Task: estimate the PET-MAD-S 1.6 (machine-learned potential) result for K at the La position (KLa) (6-fold site) in La3RuTe2 (space group I4/mmm) (site fraction 1/15).
Answer: ΔE_sub 1.28 eV

Q: What does rVV10 give for Ni at the W position (NiW) in 2H-WTe2 (site fraction 1/8) (remark: doubtful)?
A: The ΔE_sub is 1.25 eV.

Q: What does HSE06 give for Pt at the Ni position (PtNi) in Hf4NiSi (space group I422) (site fraction 1/4) (remark: doubtful: it includes the strain energy of another functional's geometry)?
A: The ΔE_sub is -1.49 eV.

Q: What does PBEsol give for In substituting for Al (site 2 of 2) in Hf4Nb2Al3C3 (space group C2/c) (1 in 6)?
A: The ΔE_sub is 0.09 eV.

Task: estimate the PBEsol result for Mo at the Ti position (MoTi) in TiIrRhIn (space group I-4m2) (site fraction 1/8).
Answer: ΔE_sub 2.50 eV

Task: estimate the HSE06 result for Ga at the Pb position (GaPb) (site 1 of 4) in Pb7Se5Te2 (space group C2/m) (site fraction 1/21) (remark: doubtful: it includes the strain energy of another functional's geometry).
Answer: ΔE_sub 1.24 eV

Q: What does r²SCAN give for S at the Se position (SSe) (site 1 of 3) in Sn5TeSe5 (space group P-1) (site fraction 1/15)?
A: The ΔE_sub is 0.01 eV.

Q: What does r²SCAN give for Pb at the Ca position (PbCa) (site 1 of 3) in Ca5Y3S8 (space group R-3m) (site fraction 1/10)?
A: The ΔE_sub is 4.17 eV.

Q: What does HSE06 give for Ag substituting for Sn in SnGe3SeTe3 (space group Pm) (1 in 4) (remark: doubtful: it includes the strain energy of another functional's geometry)?
A: The ΔE_sub is 0.32 eV.

Task: estimate the r2SCAN+rVV10 result for O substituting for C in Ti3TaC (space group C2/m) (1 in 6).
Answer: ΔE_sub -4.01 eV

Q: What does rev-vdW-DF2 give for As at the Te position (AsTe) in HfSnS2Te2 (space group Imma) (site fraction 1/8)?
A: The ΔE_sub is 1.07 eV.

Task: estimate the HSE06 result for Si at the In position (SiIn) in InAl5As3Sb3 (space group P3m1) (site fraction 1/4) (remark: doubtful: it includes the strain energy of another functional's geometry).
Answer: ΔE_sub 1.65 eV

Q: What does MACE-MPA-0 (machine-learned potential) give for Al at the Ge position (AlGe) (site 1 of 3) in Ti3Nb3Ge4 (space group C2) (site fraction 1/12)?
A: The ΔE_sub is 0.71 eV.

Task: estimate the r2SCAN+SOC result for Zn at the Mg position (ZnMg) in Sr2MgIr4Ge3 (space group P-4m2) (site fraction 1/4) (remark: doubtful: it includes the strain energy of another functional's geometry).
Answer: ΔE_sub 0.08 eV

Q: What does PET-OMAD-S (machine-learned potential) give for Zn at the In position (ZnIn) (site 2 of 2) in In3BiTe4 (space group Pmmn) (site fraction 1/12)?
A: The ΔE_sub is 0.32 eV.

Task: estimate the r²SCAN result for N substituting for O in RaPdO2 (space group Cmcm) (1 in 16).
Answer: ΔE_sub 3.50 eV

Q: What does LDA give for Ag at the Mg position (AgMg) in SrMg2Cu2Sn2 (space group R-3m) (site fraction 1/8) (remark: doubtful: it includes the strain energy of another functional's geometry)?
A: The ΔE_sub is 0.24 eV.

Q: What does r²SCAN give for P at the As position (PAs) (site 4 of 6) in BaAs2 (space group Pc) (site fraction 1/24)?
A: The ΔE_sub is 0.07 eV.

Task: estimate the PBEsol result for Ga at the Zn position (GaZn) (site 1 of 3) in Ba2PdZn4Ge3 (space group C222) (site fraction 1/12).
Answer: ΔE_sub -0.14 eV

Task: estimate the HSE06 result for Hg at the Au position (Hg_Au) in V2MoAu (space group P4/mmm) (site fraction 1/8).
Answer: ΔE_sub 0.51 eV

Task: estimate the HSE06 result for Mn at the Al position (MnAl) (next to 8 Al and 4 Ti) in HfGa2-type TiAl2 (site fraction 1/16) (remark: doubtful: it includes the strain energy of another functional's geometry).
Answer: ΔE_sub 0.84 eV

Task: estimate the LAK result for Zr substituting for Ti in Mg2TiO4 (space group P4122) (1 in 4) (remark: doubtful: it includes the strain energy of another functional's geometry).
Answer: ΔE_sub -0.32 eV

Q: What does HSE06 give for In at the Al position (InAl) in AgAlSe2O8 (space group C2/m) (site fraction 1/4) (remark: doubtful: it includes the strain energy of another functional's geometry)?
A: The ΔE_sub is 3.75 eV.

Q: What does PET-MAD-S 1.6 (machine-learned potential) give for Ti at the Hf position (TiHf) (site 2 of 2) in Hf4ZnGeC2 (space group P-6m2) (site fraction 1/16)?
A: The ΔE_sub is 0.11 eV.

Task: estimate the r²SCAN result for Se at the N position (SeN) in Ge2N2O (space group Cmc21) (site fraction 1/16) (remark: doubtful).
Answer: ΔE_sub 3.26 eV

Q: What does PET-OMat-S (machine-learned potential) give for Zr at the Hf position (ZrHf) in Sc5HfCu4 (space group P4/mmm) (site fraction 1/4)?
A: The ΔE_sub is -0.07 eV.

Task: estimate the r²SCAN result for Ge at the Ru position (GeRu) in Ru2B3 (space group P63/mmc) (site fraction 1/16).
Answer: ΔE_sub 5.23 eV

Task: estimate the PBEsol result for Al at the Sb position (AlSb) in YGa2Sb (space group P4/mmm) (site fraction 1/8).
Answer: ΔE_sub 0.20 eV

Task: estimate the PET-OMat-S (machine-learned potential) result for Nb substituting for Ti in Hf2TiGeO8 (space group Pmmm) (1 in 4).
Answer: ΔE_sub 1.11 eV

Task: estimate the HSE06 result for In at the Pd position (InPd) (4-fold site) in Y2Pd3AgAl4 (space group C222) (site fraction 1/9) (remark: doubtful: it includes the strain energy of another functional's geometry).
Answer: ΔE_sub 0.98 eV

Task: estimate the optB88-vdW result for Na at the Sr position (NaSr) in cubic perovskite SrSiO3 (site fraction 1/8) (remark: doubtful: it includes the strain energy of another functional's geometry).
Answer: ΔE_sub 4.07 eV

Task: estimate the PBEsol result for Al at the Hg position (AlHg) in HgPo (space group P3121) (site fraction 1/12) (remark: doubtful).
Answer: ΔE_sub -0.03 eV